TaAu3 [P4/mmm, tetragonal]; r2SCAN; nearest-neighbour bond length d(Ta–Au) 2.86 angstrom; distance between nearest gold atoms 2.93 angstrom
V5Fe [Cmmm, orthorhombic]; r2SCAN; distance between nearest vanadium atoms 2.51 angstrom; nearest-neighbour bond length d(V–Fe) 2.52 angstrom
Li2AgUSe4 [P2/m]; r2SCAN; nearest-neighbour bond length d(Li–Se) 2.70 angstrom; nearest-neighbour bond length d(U–Se) 2.71 angstrom; nearest-neighbour bond length d(Ag–Se) 2.72 angstrom
CoGe [P6/mmm, hexagonal]; r2SCAN; nearest-neighbour bond length d(Co–Ge) 2.39 angstrom
Na5Co3F14 [P2_1/c, monoclinic]; r2SCAN+U; nearest-neighbour bond length d(Co–F) 1.84 angstrom; nearest-neighbour bond length d(Na–F) 2.23 angstrom
Rb3Sc(PO4)2 [P-3m1, trigonal]; r2SCAN; nearest-neighbour bond length d(P–O) 1.52 angstrom; nearest-neighbour bond length d(Sc–O) 2.10 angstrom; nearest-neighbour bond length d(Rb–O) 2.74 angstrom
Sc4CoNi2Ir [R-3m]; r2SCAN; nearest-neighbour bond length d(Sc–Co) 2.73 angstrom; nearest-neighbour bond length d(Sc–Ni) 2.74 angstrom; nearest-neighbour bond length d(Sc–Ir) 2.76 angstrom
NaSrMnBr5 [C2/c, monoclinic]; r2SCAN+U+rVV10; nearest-neighbour bond length d(Mn–Br) 2.51 angstrom; nearest-neighbour bond length d(Na–Br) 2.90 angstrom; nearest-neighbour bond length d(Sr–Br) 2.97 angstrom